Computed values

1. uncovered W(100) substrate, recoil ejection of W from the surface, outermost W, 9-fold W-W bonded to the surface, knocked at 25° to the outward normal with a random open azimuth, 13.4 eV recoil, single trajectory, 0.80 nm² slab cell, 0 K: r2SCAN molecular dynamics force pulling the W atom back toward the surface at 153.09 fs 1.70 eV/Å, force pulling the W atom back toward the surface at 194.86 fs 1.11 eV/Å, force pulling the W atom back toward the surface at 251.62 fs 0.56 eV/Å, force pulling the W atom back toward the surface at 319.02 fs 0.26 eV/Å